First-principles data

When Sr$_{4}$BiV$_{6}$MoO$_{22}$ (space group P1) is calculated with r²SCAN, the net spin moment is 0.0 μ_B/atom.
When Be$_{16}$TeSe$_{7}$S$_{8}$ (space group I-42m) is calculated with r2SCANh, the net spin moment is 0.0 μ_B/atom.
We ran r2SCAN+rVV10 on VAsO4 (space group Pbcn) and found that its net spin moment is 0.0 μ_B/atom.
We ran HSE06 on Bi2Mo3O12 (space group P21/c) and found that its net spin moment is 0.0 μ_B/atom.
We ran r²SCAN on BaPtSn (space group Pnma) and found that its net spin moment is 0.0 μ_B/atom.
We ran r2SCANh on Zr$_{4}$Mo$_{7}$SeO$_{32}$ (space group P1) and found that its net spin moment is 0.0 μ_B/atom.
When CaNiGe$_{2}$ (space group Cmcm) is calculated with r²SCAN, the net spin moment is 0.0 μ_B/atom.
When rutile magnesium difluoride (space group P4$_{2}$/mnm) is calculated with r²SCAN, the net spin moment is 0.0 μ_B/atom.
We ran r²SCAN on CaPb$_{7}$ (space group P4/mmm) and found that its net spin moment is 0.0 μ_B/atom.
We ran r²SCAN on Nb$_{2}$RuIr$_{3}$ (space group Cmmm) and found that its net spin moment is 0.0 μ_B/atom.
We ran r2SCANh on La$_{7}$Ti$_{8}$RuSb$_{8}$O$_{48}$ (space group P312) (remark: the magnetic order is undecided) and found that its net spin moment is 0.1 μ_B/atom.
When Ba$_{4}$SrSn$_{5}$O$_{15}$ (space group P4/mmm) is calculated with r²SCAN, the net spin moment is 0.0 μ_B/atom.
We ran vdW-DF3-opt2 on Y3C (space group R-3m) and found that its net spin moment is 0.0 μ_B/atom.
When CaRuSn$_{2}$ (space group Cmcm) is calculated with r²SCAN, the net spin moment is 0.0 μ_B/atom.
We ran PBEsol on ZrNbSb (space group I4/mmm) and found that its net spin moment is 0.0 μ_B/atom.
When ScSeF (space group Cmcm) is calculated with r²SCAN, the net spin moment is 0.0 μ_B/atom.
When YIrSi$_{3}$ (space group I4mm) is calculated with r²SCAN, the net spin moment is 0.0 μ_B/atom.
When La$_{2}$TaNb(PO$_{4}$)$_{4}$(SO$_{4}$)$_{2}$ (space group P1) is calculated with HSEsol, the net spin moment is 0.0 μ_B/atom.
We ran r²SCAN on cadmium tin nitride (space group Pna2$_{1}$) and found that its net spin moment is 0.0 μ_B/atom.
We ran r²SCAN on In$_{3}$CrO$_{6}$ (space group Ia-3) and found that its net spin moment is 0.0 μ_B/atom.
We ran r2SCAN+U on CsBa$_{2}$Cr$_{2}$F$_{11}$ (space group I4/mmm) and found that its net spin moment is 0.0 μ_B/atom.
When Sc$_{16}$MnAl$_{47}$ (space group I4/mmm) is calculated with r²SCAN, the net spin moment is 0.1 μ_B/atom.
When Tm$_{2}$Cu$_{2}$Pb (space group P4/mbm) is calculated with r²SCAN (remark: 4f moments left out), the net spin moment is 0.0 μ_B/atom.
We ran r²SCAN on LaCu$_{2}$Sb$_{2}$ (space group P4/nmm) and found that its net spin moment is 0.0 μ_B/atom.
We ran r²SCAN on Pt$_{15}$CdSi$_{24}$ (space group P3m1) and found that its net spin moment is 0.0 μ_B/atom.
When MnSn2I6 (space group P-31m) is calculated with optB88-vdW (remark: the magnetic order is undecided), the net spin moment is 0.6 μ_B/atom.
When Fe$_{13}$Zn$_{3}$ (space group Pm-3m) is calculated with r²SCAN, the net spin moment is 2.1 μ_B/atom.
We ran r²SCAN on Mg4Sb2O9 (space group P-1) and found that its net spin moment is 0.0 μ_B/atom.
When LiPd$_{2}$Bi$_{2}$ (space group Immm) is calculated with r²SCAN, the net spin moment is 0.0 μ_B/atom.
When cubic cadmium peroxide is calculated with HSE06, the net spin moment is 0.0 μ_B/atom.
When Bi$_{2}$SnSe$_{4}$ (space group R-3m) is calculated with optB86b-vdW, the net spin moment is 0.0 μ_B/atom.
When Zn$_{2}$FeInTi$_{2}$(PO$_{4}$)$_{6}$ (space group R3) is calculated with r2SCAN+U (remark: the magnetic order is undecided), the net spin moment is 0.1 μ_B/atom.